Computed values

With r²SCAN + spin-orbit coupling, we obtain for holes in In2TeSe2 (C2/m) (remark: The undoped crystal's own electrons and holes change the coefficient by 10 μV/K or more up to 10¹⁸ per cm³ at 600 K and up to 10¹⁹ at 900 K, and the second set's often at heavier doping and lower temperature too. Those values, of which some even have their sign reversed, hang on the gap, and on giving electrons and holes the same relaxation time. r2SCAN usually makes a gap too narrow. HSE06 gives these bands a gap of 0.91 eV) a 600 K Seebeck coefficient when doped to 1e+18 carriers per cubic centimeter of 559 μV/K, a 600 K Seebeck coefficient when doped to 1e+19 carriers per cubic centimeter of 388 μV/K, a 600 K Seebeck coefficient when doped to 1e+20 carriers per cubic centimeter of 190 μV/K and a 600 K Seebeck coefficient when doped to 1e+21 carriers per cubic centimeter of 23 μV/K.